Simulation summary

Calculations on an S atom (bonded to 2 C) of gaseous diethyl sulfide (Et2S) (isolated molecular species) with r2SCAN+rVV10 yield a bond length S-C of 1.81 Å.